Simulation summary

Task: estimate the PET-OMat-S (machine-learned potential) result for WHfO<sub>4</sub> (P2<sub>1</sub>) (applied [100]–[010] shear of +4.5%).
Answer: ΔE vs. the undeformed cell 9.908 meV atom⁻¹ and stress in shear 6.074 GPa

Q: What does GFN1-xTB (tight binding) give for a two-dimensional structure of zirconium disulphide (ZrS<sub>2</sub>) (biaxial strain ε<sub>∥</sub> = -2%)?
A: The ΔE vs. the undeformed cell is 6.979 meV atom⁻¹ and the avg. in-plane σ<sub>2D</sub> (tension > 0) is -1.405 N/m.

Q: What does PBE give for Ga<sub>2</sub>AlInN<sub>3</sub>P (Pm) (biaxial ε<sub>∥</sub> = -1%, (001) plane)?
A: The ΔE vs. the undeformed cell is 2.387 meV atom⁻¹ and the mean biaxial stress (tension positive) is -2.606 GPa.

Task: estimate the PET-OMat-S (machine-learned potential) result for NiPt<sub>3</sub>Ti<sub>4</sub>Ge<sub>4</sub> (R3m) (biaxial ε<sub>∥</sub> = +3%, (0001) plane).
Answer: ΔE vs. the undeformed cell 25.63 meV atom⁻¹ and mean biaxial stress (tension positive) 7.585 GPa

Q: What does CHGNet 0.3.0 (machine-learned potential) give for NbTiO<sub>4</sub> (I-4m2) (biaxial ε<sub>∥</sub> = +1.6%, (001) plane)?
A: The ΔE vs. the undeformed cell is 3.762 meV atom⁻¹ and the mean biaxial stress (tension positive) is 3.208 GPa.

Q: What does PBEsol give for Ti5Ge3 (P63/mcm) (-3% biaxial strain in the (11-20) plane, other dimensions held) (remark: doubtful)?
A: The ΔE vs. the undeformed cell is 34.68 meV atom⁻¹.

Task: estimate the PET-OMat-S+D3(BJ) (machine-learned potential) result for GaAuGeSe<sub>4</sub> (I-4) (applied [001]–[100] shear of +4.5%).
Answer: ΔE vs. the undeformed cell 4.282 meV atom⁻¹ and stress in shear 1.291 GPa

Q: What does PET-OMat-S (machine-learned potential) give for Pt<sub>6</sub>CoMn (P4mm) (+1.5% uniaxial strain parallel to [100])?
A: The ΔE vs. the undeformed cell is 1.417 meV atom⁻¹ and the uniaxial tensile stress (negative in compression) is 2.081 GPa.

Q: What does SevenNet-l3i5 (machine-learned potential) give for Co<sub>6</sub>ZrGe<sub>3</sub>Si<sub>3</sub> (P-6m2) (biaxial ε<sub>∥</sub> = +1%, (0001) plane)?
A: The ΔE vs. the undeformed cell is 2.621 meV atom⁻¹ and the mean biaxial stress (tension positive) is 3.256 GPa.

Q: What does SevenNet-l3i5 (machine-learned potential) give for In<sub>3</sub>N<sub>2</sub>As (Imm2) (+2% equibiaxial strain in (001), other strain components zero)?
A: The ΔE vs. the undeformed cell is 8.512 meV atom⁻¹ and the mean biaxial stress (tension positive) is 3.324 GPa.

Q: What does PBEsol give for PbGeSSe (Pmc2<sub>1</sub>) (biaxial ε<sub>∥</sub> = -0.5%, (010) plane)?
A: The ΔE vs. the undeformed cell is 0.310 meV atom⁻¹ and the mean biaxial stress (tension positive) is -0.364 GPa.

Q: What does PET-OMat-S (machine-learned potential) give for Ag<sub>2</sub>Mg<sub>3</sub>Li<sub>3</sub> (Amm2) (biaxial ε<sub>∥</sub> = +2%, (001) plane)?
A: The ΔE vs. the undeformed cell is 2.220 meV atom⁻¹ and the mean biaxial stress (tension positive) is 1.017 GPa.

Q: What does MACE-MPA-0 (machine-learned potential) give for ordered In<sub>0.5</sub>Ga<sub>0.5</sub>Sb (P3m1) (-1.2% uniaxial strain parallel to [11-20])?
A: The ΔE vs. the undeformed cell is 0.857 meV atom⁻¹ and the uniaxial tensile stress (negative in compression) is -0.699 GPa.

Q: What does PET-OMAD-S (machine-learned potential) give for NaRbCO<sub>3</sub> (P3m1) (-1.5% uniaxial strain parallel to [0001])?
A: The ΔE vs. the undeformed cell is 0.337 meV atom⁻¹ and the uniaxial tensile stress (negative in compression) is -0.453 GPa.

Q: What does PET-OMat-S (machine-learned potential) give for WInO<sub>3</sub> (Pm-3m) (+0.75% uniaxial strain parallel to [001])?
A: The ΔE vs. the undeformed cell is 0.568 meV atom⁻¹ and the uniaxial tensile stress (negative in compression) is 1.768 GPa.

Task: estimate the PET-OMat-S (machine-learned potential) result for ordered CuIn<sub>0.5</sub>Ga<sub>0.5</sub>O<sub>2</sub> (P-3m1) (biaxial ε<sub>∥</sub> = +1.6%, (10-10) plane).
Answer: ΔE vs. the undeformed cell 5.270 meV atom⁻¹ and mean biaxial stress (tension positive) 4.085 GPa